Calculations on an O vacancy near the interface of GeO2 on Ge(111) (0.6 Å into the amorphous GeO2 from interface 1, at a site bonded to 2 Ge) with HSE06 hybrid DFT (remark: one site in one model; one charge is only metastable; not converged with the cell's size; this method missed its lab check) yield a +2/0 CTL referenced to the VBM of amorphous GeO2 of 2.49 eV and a trap depth below the conduction band of amorphous GeO2, +2/0 transition of 2.69 eV.
With HSE06 at r2SCAN's lattice, we obtain for F on O's site next to interstitial H in HfO2 (space group Pca21) (charge -2, at a 3-fold site of O, C1 symmetry, local vibrational mode: the 3rd highest of 3) a harmonic vibrational frequency (96-site supercell, single k-point) of 889 cm⁻¹.
With HSE06 band edges on the r2SCAN+rVV10 line-up, we obtain for a shorted capacitor of wurtzite Al0.67Sc0.33N (0001) between Mo(110) electrodes (8 cation planes thick, ordered alloy with zigzag chains of the rarer cation, bcc Mo strained to fit the film, abrupt single-domain model, with Pt in place of the metal of the electrode's first plane at its top interface, polarized toward the top interface) (remark: this method missed its lab check; an electrode reconstructed) a φ_Bn at the interface where P points from the electrode into the film of 1.37 eV, a Schottky barrier for electrons Φ_Bn (P toward the contact) of 1.95 eV, an E_F − E_V at the interface that the polarisation points away from of 2.90 eV and a p-type SBH (polarization into the interface) of 2.32 eV.
Calculations on hydrogen interstitial defect in a-In-Sn-O, In/Sn = 5/1 (155-atom sample no. 5) with HSE06 (relaxed in HSE06) (remark: a learned potential made the glass; not checked against measurements; the RPA puts such levels lower in energy) yield an E_CBM − ε(+1/-1) for the lowest-energy site at each q (hydride only at q = -1) of -1.59 eV and an E_CBM − ε(+1/-1), each charge state in its own ground-state site of -1.22 eV.
With r2SCAN meta-GGA, we obtain for an O atom (neighbours Ga at 1.81 Å (which has 4 O), Ga at 1.92 Å (5 O), In at 2.22 Å (5 O); 3.31 Å from the defect) at an O vacancy holding one H (charge -1; as H on metal; the missing O was bonded to 3 In and 1 Ga; nearest metals Ga at 1.5 Å, In at 2.4 Å, In at 2.4 Å, In at 2.5 Å and Ga at 3.6 Å) in amorphous In-Ga oxide (In:Ga = 1:1) (remark: not checked against measurements; a learned potential made the glass; it may ionize in a larger cell; metals trap two of the electrons, and in HSE06 such forms are almost never as stable as charge +1; without the cell's charged background, about 0.2 eV higher per unit of positive charge; with the core hole its sign may differ) a ΔE_B(O 1s, initial state) with respect to the pristine-film O average of -0.74 eV and a ΔE_B(O 1s, initial state) with respect to the same site in the defect-free cell of -1.18 eV.
Calculations on a Pca2_1 ZrO2 (101) slab in vacuum (8 cation layers) (polar axis c, with 3 × (O replaced by 2 F) on each face per 37 Å² cell) with r2SCAN+rVV10 (remark: not checked against measurements; it may have no barrier to the lower form; only metastable) yield a (d_1,2 − d_bulk)/d_bulk for cation planes numbered from the +P face of -4.7 %, a (d_2,3 − d_bulk)/d_bulk for cation planes numbered from the +P face of 14.9 %, a (d_3,4 − d_bulk)/d_bulk for cation planes numbered from the +P face of -3.5 %, a (d_4,5 − d_bulk)/d_bulk for cation planes numbered from the +P face of 1.1 %, a (d_5,6 − d_bulk)/d_bulk for cation planes numbered from the +P face of 4.8 % and a (d_6,7 − d_bulk)/d_bulk for cation planes numbered from the +P face of 4.0 %.
With ωB97M-V//ωB97X-D3(BJ), we obtain for the gas-phase dissociation NbF4(NEtMe)⁻ → NbF3(NEtMe) + F⁻ (remark: not checked against measurements) a fragmentation energy at 0 K of 3.57 eV.
With HSE06 on r2SCAN geometries, we obtain for an O atom (bonded to 2 Ga and 1 Zn; 3.19 Å from the defect) at an O vacancy (charge +2; the missing O was bonded to 2 Ga and 1 Zn; nearest metals Ga at 2.1 Å, Zn at 2.6 Å, Zn at 3.0 Å, Ga at 3.3 Å and Zn at 3.4 Å) in amorphous Ga-Zn mixed oxide with a molar Ga-to-Zn ratio of 1:5 (remark: such values missed their lab check; a learned potential made the glass) a ¹⁷O QCC (C_Q) of -4.89 MHz.
Calculations on the band of the Si-N stretch of NH2 bonded to Hf and Si (the lower in wavenumber of 2 such; one mode per cell) at the reacting site after the step N-H* + N-HfCl3* → (N)2HfCl2* + HCl (earlier: HfCl4 binds at N-H and loses Cl as HCl) on β-Si3N4(0001) covered with NH2 (6.0 nm⁻²) and NH (6.0 nm⁻²) (1.5 nm² cell) with rev-vdW-DF2 (remark: the product may have lower forms) yield a mean bond distance of the stretching bonds of 1.794 Å.
With r2SCAN with HSE06 band edges, we obtain for lead incorporated on the dysprosium sublattice in cubic dysprosia (Wyckoff 8a site, 6-fold coordinated by O, mean neighbour distance 2.28 Å) (remark: spin-orbit coupling matters here, and is left out; a charge may not be stable; the host's gap may be too narrow; this method missed its lab check; 4f levels left out) a (-1/-2) defect level above the top of the valence band of 5.38 eV and a (-1/-2) defect level below the bottom of the conduction band of 0.08 eV.
Calculations on the reaction Ge-Se + H2S → Ge-SH + H-Se of one molecule with one Ge-Se bond in GeSe2 (amorphous) (at one 2.36 Å bond picked as typical, with the attacked Ge bonded to 4 Se, and the leaving Se to 2 Ge at an angle of 102° to the bond) with rev-vdW-DF2 on r2SCAN+rVV10 geometries (remark: not checked against measurements; a learned potential made the glass) yield a ΔE(free molecule + empty glass → pre-reaction complex) of 0.35 eV.
Calculations on the reaction Zr(CH3COO)* + 3 F* → ZrF3(CH3COO)(g) at the added Zr atom (originally bonded to 6 F) on β-ZrF4(100) with one added ZrF4 unit (1.54 nm² cell) with RPBE//r2SCAN+rVV10 (remark: not checked against measurements) yield an energy required for desorption of the etch product of -0.17 eV.